Within DLPNO-CCSD(T)/CBS//B3LYP-D4 plus ωB97M-V/SMD solvation, the reaction of HF with Si(OH)3–OSi(OH)3 (model compound for SiO2) that cleaves the Si–O linkage in aqueous solution (3 added explicit waters, c(etchant) = 1 mol/L, associative path instead of the lowest path located) (remark: this method missed its lab check) is found to have a Gibbs free energy barrier at 25 °C (largest rise from the reactants or any preceding minimum) of 77.4 kJ/mol.
Within r2SCAN+rVV10//rev-vdW-DF2, the bond scission of adsorbed O3 that gives O2* and O* on rhodium (111) (remark: the same calculation in rev-vdW-DF2 missed its lab check; it probably has a faster way to split; no saddle, as the path falls straight to the products; the slab's lower magnetic state isn't used; a reactant or product has no intact minimum) is found to have an energy of the highest point on the proposed path relative to the gas-phase reactant of -3.18 eV.
Se(NH2)2⁺ → NH2⁺ + Se(NH2) (gas phase) was studied in ωB97M-V//ωB97X-D3(BJ) (remark: not checked against measurements), where its dissociation energy (T = 0 K) equals 5.39 eV.
Within HSE06 on r2SCAN+rVV10 geometries, a free-standing (010) film of 6 cation layers cut from polar orthorhombic (Pca21) Hf0.5Zr0.5O2 (polar axis c, Hf and Zr in alternate planes, with 1 H2O taken up on each face per 27 Å² cell) (remark: this method missed its lab check; sensitive to the arrangement of H; the k-mesh can miss a band edge) is found to have an average bulk-referenced IP of the two surfaces of 7.66 eV.
the gas-phase dissociative ionization e⁻ + GeH3(NHMe) → GeH3 + NHMe⁺ (rearranged) + 2 e⁻ was studied in B2GP-PLYP-D3(BJ)//ωB97X-D3(BJ) (remark: not checked against measurements), where its thermodynamic energy threshold E_thr at 0 K equals 9.24 eV.
Within ωB97M-V/SMD//B3LYP-D4, the reaction SiH2F(SiH3) + H2O → HF + SiH2(OH)(SiH3) in aqueous solution (1 M in pure H2O, no dissociation, no explicit solvent waters) (remark: checked against only a few measurements; the continuum hydrates HF too weakly) is found to have a change in Gibbs energy on reaction at 25 °C of 32.1 kJ/mol and an E_el(products) − E_el(reactants) of 41.1 kJ/mol.
the gas-phase dissociative ionization e⁻ + SiMe2(SH) → SiMe(SH)⁺ + CH3 + 2 e⁻ was studied in r2SCAN-D4//ωB97X-D3(BJ) (remark: not checked against measurements), where its thermodynamic energy threshold E_thr at 0 K equals 10.26 eV.
The reaction O-H* + Ru(EtCp)2 → O-Ru(EtCp)* + EtCpH (Ru(EtCp)2 = bis(ethylcyclopentadienyl)ruthenium) at a full inhibitor layer of 1,3-dimethylimidazol-2-ylidene (bound by IMe + H* → C5H9N2*; 0.7 per nm²) on amorphous SiO2 surface bearing 4.1 OH groups per nm² (supercell area 1.45 nm², p_gas = 10 Pa) was studied in transition-state theory on optB88-vdW//r2SCAN+rVV10 (remark: not checked against measurements; one patch of a glass that a learned potential made; the product can fall back, so it assumes a further step that takes 1 s; the slab has a lower form; with estimated vibrations), where its base-10 logarithm of the per-site net rate in s⁻¹ at 150 °C, assuming no competing reactions equals -13.9, its base-10 logarithm of the per-site net rate in s⁻¹ at 250 °C, assuming no competing reactions equals -13.2 and its base-10 logarithm of the per-site net rate in s⁻¹ at 350 °C, assuming no competing reactions equals -10.9.
C2H2* dissociation to CHC* + H* over O-precovered (13.7 nm⁻²), Al-terminated θ-CuAl2(001) (simulation cell of 1.46 nm² in the surface plane) was studied in harmonic transition-state theory on rev-vdW-DF2 (remark: this method missed its lab check on clean surfaces' barriers; the surface itself rearranges; the layer rearranges into a lower form than its reference; the layer has a lower arrangement that the search missed; counts from the reactant's rearranged layer; may include a further rebuilding of the surface), where its log10 of the reverse rate constant in s⁻¹ at 300 °C, per site at unit coverages equals -6.1.
gaseous WOCl2 (name: dichlorooxotungsten) was studied in binary-encounter-Bethe (BEB) theory on Hartree-Fock orbitals with an ωB97M-V threshold (remark: not checked against measurements; Hartree-Fock's electronic state may differ from DFT's; a ground state's spin is unsure), where its total ionisation cross section σ_ion for 10 eV electrons equals 0.0630 Å², its total ionisation cross section σ_ion for 12 eV electrons equals 0.218 Å², its total ionisation cross section σ_ion for 15 eV electrons equals 1.04 Å², its total ionisation cross section σ_ion for 20 eV electrons equals 3.69 Å², its total ionisation cross section σ_ion for 30 eV electrons equals 7.32 Å² and its total ionisation cross section σ_ion for 50 eV electrons equals 10.4 Å².
An O atom (bonded to 2 Si at 1.62 to 1.66 Å with an angle of 145°; 3.4 Å from the defect's centre; 0.5 Å into the amorphous SiO2 from the interface) at a Si dangling bond (backed by three Si, a centre of the Pb family) (charge 0; spin moment 1 μB; 1.0 Å into the Si from the interface) in a stack of N-incorporated SiO2 on Si(110) was studied in PBEsol ΔSCF on HSE06 geometries (remark: atoms' shifts narrowly missed their lab check; one small model of the interface; the mean of any spin-split line), where its O 1s chemical shift from the average binding energy in the bulk-like region of the amorphous SiO2 in the absence of the defect equals -0.72 eV.
An O atom (bonded to 1 In, 1 Ga and 1 Zn; 3.16 Å from the defect) at interstitial H (charge -1; as a hydroxyl; nearest metals Ga at 2.4 Å, In at 2.5 Å, Zn at 2.7 Å, In at 2.9 Å and In at 3.0 Å) in low-density non-crystalline InGaZnO4 (mass density 4.75 g/cm³) was studied in HSE06 on r2SCAN geometries (remark: such values missed their lab check; a learned potential made the glass; metals trap two of the electrons, and in HSE06 such forms are almost never as stable as charge +1), where its C_Q(¹⁷O) equals 5.06 MHz.
Within RPBE, an In_Ta center in rocksalt tantalum carbide in Fm-3m (remark: not checked against measurements) is found to have a defect relaxation volume of 4.6 Å3, a biaxial strain coefficient of the formation energy, (001) plane, tensile strain positive of -146 meV/% and a strain derivative of the defect formation energy under uniaxial tension along [100] of -62 meV/%.
Within r2SCAN + Boltzmann transport with a constant relaxation time, Ti5CuSb3 in P6_3/mcm (r2SCAN-relaxed structure) (remark: this method missed its lab check on Hall coefficients for a constant mean free path; so anisotropic that a polycrystal's value can lie far from the mean) is found to have an ordinary low-field Hall coefficient R_H for B ∥ a at 295 K (negative for electrons) of 6.42 ×10⁻¹⁰ m³/C, a low-field ordinary Hall coeff. (295 K, B ∥ c, n-type negative) of -16.6 ×10⁻¹⁰ m³/C and a direction-averaged ordinary low-field Hall coefficient R_H at 295 K (negative for electrons) of -1.26 ×10⁻¹⁰ m³/C.
Within RPBE on rescaled rev-vdW-DF2 geometries, Si in place of one Ti atom 2.2 Å below the Ti(0001) surface (remark: the same calculation in rev-vdW-DF2 missed its lab check on pure metals; magnetic, but relaxed without spin) is found to have an E_sub (Si replacing Ti, solid Si and Ti as references) of -1.40 eV and an E_segr from a like site at 4.5 Å depth to this site (negative if exothermic) of 0.14 eV.
gaseous ZrCl (name: zirconium monochloride) was studied in ωB97M-V//ωB97X-D3(BJ) (remark: not checked against measurements; a ground state's spin is unsure), where its AIE equals 6.52 eV, its vertical EA equals 1.08 eV and its adiabatic EA equals 1.13 eV.
An O atom (bonded to 3 Ga; 2.97 Å from the defect) at interstitial H (charge -1; as H on metal; nearest metals Zn at 1.6 Å, Zn at 1.7 Å, Zn at 2.4 Å, Zn at 2.8 Å and Ga at 3.5 Å) in amorphous Ga-Zn oxide (Ga:Zn = 2:1) was studied in LAK on r2SCAN geometries (remark: such values missed their lab check; a learned potential made the glass; usually not the lowest form at this charge; includes a lasting rearrangement of the glass), where its C_Q(¹⁷O) equals 4.65 MHz.
Within HSE06-D3(BJ)//r2SCAN+rVV10, the reaction MoO2Cl2 → MoO2Cl* + Cl* on hydroxylated wurtzite ZnO(0001), with 5.6 bridging OH per nm² (1.08 nm² cell) (remark: not checked against measurements; other bonds change too; the polar slab has an unscreened field) is found to have an E(adsorbed products) − E(separated reactants) of -3.86 eV.
Within RPBE, bcc W Σ3(111)[1-10] STGB (interstitial O at the boundary) (one O atom per 0.17 nm² of GB area, tension normal to the GB at 0 K, lateral lattice parameters fixed, 30-site bicrystal, minimum width 4.5 Å, GB spacing 14 Å) (remark: not checked against measurements) is found to have an ideal tensile strength change Δσ_max/σ_max(clean GB) of -55.1 %.
Within ωB97X-D3(BJ), gaseous NClBr2⁺ (doublet, cation of: dibromochloroamine) is found to have a Hirshfeld charge on N of 0.00 e, a Hirshfeld charge on Cl of 0.28 e, a Hirshfeld partial charge on each bromine atom of 0.36 e, a net Hirshfeld spin population at the N site of 0.50, a net Hirshfeld spin population at the Cl site of 0.18 and a Hirshfeld spin on each Br of 0.16.
Within r2SCAN+rVV10, a Ga atom (bonded to 6 O) of gaseous tris(acetylacetonato)gallium (Ga(acac)3) (isolated, in vacuum) is found to have a d_min(Ga–O) of 1.95 Å and a longest Ga-O bond distance of 1.96 Å.
the gas-phase reaction Si(CH3)3(OCH3) + cyclo[OSiH2OSiH2] → Si(CH3)3(OSiH2OSiH2OCH3) (second reactant: a molecular model of a siloxane ring of two Si; surface modeled: silica) was studied in r2SCAN-D4//ωB97X-D3(BJ) (remark: not checked against measurements), where its enthalpy change of the reaction at 298 K equals -155.2 kJ/mol.
Within PBEsol, Hf0.25Zr0.75O2:Ge (Pca2₁, Ge on 6.25% of cation sites) (at zero stress, single quasirandom Zr23Hf7Ge2O64 supercell without domain walls, tensor axes: 1 long axis, 3 along P (P = 0 in fluorite)) (remark: not checked against measurements) is found to have a piezoelectric modulus e33 of -1.71 C m⁻², a piezoelectric modulus e31 of -2.23 C m⁻², a piezoelectric modulus e32 of -1.88 C m⁻², a piezoelectric modulus e15 of -0.40 C m⁻² and a piezoelectric modulus e24 of 0.97 C m⁻².
the gas-phase dissociative electron attachment e⁻ + InMe2(CH2SiMe3) → InMe2 + CH2SiMe3⁻ was studied in r2SCAN-D4//ωB97X-D3(BJ) (remark: not checked against measurements), where its thermodynamic energy threshold E_thr at 0 K equals 1.81 eV.